Within r2SCAN+U, nickel oxide hydroxide (NiO(OH)) in Cm, No. 8 is found to have a largest atomic moment of 1.01 μB, a magnetisation of 0.35 T and a lead of parallel spins over the best other order of 3 meV per magnetic atom.
Al7La2 in P-3m1, No. 164 was studied in r2SCAN meta-GGA, where its volume equals 21.2 Å³ per atom.